compound & functional & magnetic moment per atom [μB per atom] \\
\hline
ZnNi$_{2}$O$_{4}$ spinel & WC & 0.3 \\